DFT results

Task: estimate the HSE06 result for C on Si's site near the interface of SiO2 on 4H-SiC(1-100) (5.6 Å into the 4H-SiC from interface 2, at a site bonded to 4 C) (remark: one site in one model; shallow levels aren't counted).
Answer: most stable charge state from the VBM to the CBM of 4H-SiC 0.00 e